First-principles data

(001) face of silicon (2×1 structure, rest of the surface covered with H), band of the bend of SiH bonded to two Si (the higher in wavenumber of 2 such; one mode per cell) at the reacting site after the step Cl* + H* → HCl(g) (with both atoms from the first of two neighbouring top atoms that aren't dimerised (SiH-Cl and SiH-H); each site atom also has an outer H), supercell cross-section 2.4 nm² by r2SCAN+rVV10 (remark: the product may have lower forms) → harmonic wavenumber 655 cm-1, harmonic wavenumber with D in place of H 495 cm-1